formula & symmetry & system & theory & remark & isotropic ²⁷Al hyperfine coupling a [MHz] & axial ²⁷Al hyperfine coupling b (A∥ = a + 2b) [MHz] \\
\hline
α-aluminum(III) oxide & #167 & complex of a N substitutional on O and a F substitutional on O (N_O–F_O), charge +1, spin 1/2, about C1 symmetry, nucleus: Al with 5 O at 1.87 to 1.99 Å and 1 N at 1.93 Å, 1.93 Å from the atom with the most spin & r2SCAN on HSE06 geometries & the isotropic part lacks core polarization & -16.4 & 1.87 \\
aluminium nitride & - & complex of a Ti substitutional on Al and a Si substitutional on Al (Ti_Al–Si_Al), charge -1, spin 3/2, about C1 symmetry, nucleus: Al with 4 N at 1.80 to 1.90 Å, 3.19 Å from the atom with the most spin & DD-PBE0 on HSE06 geometries & the isotropic part lacks core polarization & 14.9 & 0.79 \\